Computed values

4H-SiC (P63mc), F on C's site next to a vacancy of Si, 4H polytype, charge 0, C1 but nearly Cs symmetry by r²SCAN -> mean separation of the defect's fluorine atom from 2 neighbouring silicon atoms 1.913 angstrom, total magnetic moment (spin contribution) 1 μB